First-principles data

| Compound | Symmetry | System | Theory | Result | observed |
|---|---|---|---|---|---|
| rhombohedral Li2HfI6 | R-3 | - | TASK | hole conductivity effective mass (directional harmonic mean) 0.859 m_0 | - |
| tetragonal RbLiMoO4 | I-4 | - | AM05 | C33 23.34 GPa; C44 7.73 GPa; ν (Hill average) 0.277; speed of sound (longitudinal, polycrystalline) 3.307 km/s; v_t (polycrystal) 1.838 km/s; Θ_D (elastic) 229.0 K | - |
| BaCuGa | P-6m2 | on the lattice of BaPdGa | DFT-r2SCAN | lowest optical phonon frequency at Γ (imaginary shown as negative) 85.51 cm^-1 | - |
| zinc-blende InSb | F-43m | - | DFT-r2SCAN | B_0 43 GPa | bulk modulus 46.7 GPa (298 K, from single-crystal elastic constants) |